First-principles data

- Hf2ZrCu4Ge4 in Immm: r2SCAN σ_abs/V for a small spherical nanoparticle in water at λ = 400–700 nm 10 μm²/μm³, σ_abs/V for a small spherical nanoparticle in water at λ = 700–1350 nm 5.7 μm²/μm³